First-principles data

DFT (PBEsol) run on BaCaSi [Pnma], (100) surface, 16.9 Å film finished: ionization energy = 3.66 eV
DFT (PBEsol) run on LiBS2 [I-42d] finished: average high-frequency dielectric constant = 5.583, directionally averaged long-wavelength refractive index = 2.363, double refraction (ne − no) = 0.007
vdW-DF2 run on LaNiGe2 [No. 62] finished: average DOS within approximately ±0.4 eV of the Fermi level = 0.441 states/eV per atom
DFT (PBEsol) run on BaScZn2(110) slab [No. 123], 5.0 Å film finished: surface energy = 0.76 J/m^2
vdW-DF2 run on MgIrRhAl [No. 216] finished: lowest optical phonon frequency at Γ (imaginary shown as negative) = 158.0 1/cm
r2SCAN meta-GGA run on Ag2GaAl4(11-20) slab [No. 166], 4.5 Å film finished: computed bandgap = 0.00 eV
DFT (PBEsol) run on Ni4Cu4Zn [No. 139] (remark: without LO-TO splitting) finished: top zone-centre optical mode = 263 1/cm
AM05 run on CsLaCdTe3 [No. 63], neutral cadmium vacancy, 36-atom cell, from the pure elements (remark: doubtful: it includes the strain energy of another functional's geometry) finished: defect formation enthalpy ΔHf = 2.08 eV